DFT results

SiOCH, modeled as methylated amorphous SiO2 with 2.8 Si-CH3 and 1.4 OH per nm², reaction [C4H10O3P]* + Ru(chd)(CO)3 → [C4H10O3P]Ru(chd)(CO)2* + CO (Ru(chd)(CO)3 = tricarbonyl(1,3-cyclohexadiene)ruthenium) at a full inhibitor layer of butylphosphonic acid (bound by BuPO3H2 + OH* → PC4H10O3* + H2O; 0.7 per nm²), cell footprint 1.45 nm²; HSE06-D3(BJ)//r2SCAN+rVV10 (remark: not checked against measurements; an unconfirmed saddle; one patch of a glass that a learned potential made; the slab may have a lower form); transition-state energy (relative to the separated reactants): 1.86 eV; activation barrier (from the adsorbed state): 2.61 eV